[LDA] perovskite-type SrTiO3 in which calcium replaces 4 of the strontium atoms in 8 formula units, one quasi-random cell, (001) film at +1% biaxial strain, space group Pm (remark: not checked against measurements; the perovskite cell's tilts and polarity may come from its cation order; for one orientation of the dopants): ΔE_strain relative to the unstrained structure = 8.1 meV per formula unit